At the RPBE//rev-vdW-DF2 level, the reaction SiO* → O* + Si* on Ru(0001) precovered with 15.7 Si per nm² (1.02 nm² cell) (remark: not checked against measurements; the layer is metastable) shows a reaction energy with each species adsorbed separately of 0.26 eV.